Computed values

PBEsol+DMFT predicts that Pt2PdNi3 (P3m1) has a largest lasting moment of a d shell in the paramagnet of 0.586 μB, a largest instantaneous moment of a d shell of 1.065 μB and a mass enhancement of the quasiparticles of 2.411. PBEsol+DMFT gives Ni3GeS4 (Amm2) a largest lasting moment of a d shell in the paramagnet of 0.310 μB, a largest instantaneous moment of a d shell of 1.083 μB and a mass enhancement of the quasiparticles of 1.826. PBEsol+DMFT predicts that NbHf3N4 (Fmmm) has a largest lasting moment of a d shell in the paramagnet of 0.130 μB, a largest instantaneous moment of a d shell of 1.607 μB and a mass enhancement of the quasiparticles of 1.069. PBEsol+DMFT gives MnNi3La2Ge4 (P-4m2) a largest lasting moment of a d shell in the paramagnet of 3.205 μB and a largest instantaneous moment of a d shell of 3.439 μB. PBEsol+DMFT predicts that Pt3RuZr2Si4 (P-4m2) has a largest lasting moment of a d shell in the paramagnet of 0.000 μB, a largest instantaneous moment of a d shell of 1.415 μB and a mass enhancement of the quasiparticles of 1.012. PBEsol+DMFT predicts that Al5Mn3 (P4/mmm) has a largest lasting moment of a d shell in the paramagnet of 1.428 μB, a largest instantaneous moment of a d shell of 2.293 μB and a mass enhancement of the quasiparticles of 2.551. PBEsol+DMFT predicts that Pd5Mn (Amm2) (ε_[100] = -0.75%, uniaxial) has a largest lasting moment of a d shell in the paramagnet of 4.132 μB and a largest instantaneous moment of a d shell of 4.207 μB. PBEsol+DMFT gives Ag6Au2Mn (P-1) (+2% strain along [100], no Poisson relaxation) a largest lasting moment of a d shell in the paramagnet of 3.855 μB and a largest instantaneous moment of a d shell of 3.927 μB.